DFT results

At the r2SCAN+rVV10 level, CO2 adsorbed on Si0.5Ge0.5(100)-(2×1), with one H on each dimer atom (coverage 0.82 per nm², intact) (remark: one random arrangement of the alloy) shows a d_min(O_ads···Ge_surf), nonbonded of 3.50 Å and a largest adsorption-induced change in C-O bond length of 0.002 Å.
According to r2SCAN+rVV10, the Cr(CO)6/Ge(100) adsorption system, bare p(2×2) substrate with buckled dimers (coverage 0.78 per nm², intact) has a d_min(O_ads···Ge_surf), nonbonded of 3.34 Å.